Formula & Symmetry & Method & Mean distance from Ca to its 22 nearest neighbours [Å] \\
\hline
Zn$_6$CuRuCa$_2$ & C2/m & r2SCAN & 3.620 \\